Simulation summary

[DFT (PBEsol)] Ag2AuSb4 in C2/m, monoclinic, +1% biaxial strain in the (001) plane, other dimensions held: theoretical energy gap = 0.00 eV